{"compound": "amorphous HfO2 with 6.7 OH per nm²", "system": "reaction CoCp(CO)2 → Co(C5H5)(CO)* + CO (CoCp(CO)2 = dicarbonyl(cyclopentadienyl)cobalt), 1.19 nm² cell", "method": "r²SCAN+rVV10", "remark": "one patch of a glass that a learned potential made; other bonds change too; the saddle may be that of another motion", "Bader charge of the reacting O atom at the transition state [e]": -1.33, "Bader charge of the reacting Co atom at the transition state [e]": 0.70, "Bader charge of the reacting C atom at the transition state [e]": 1.12}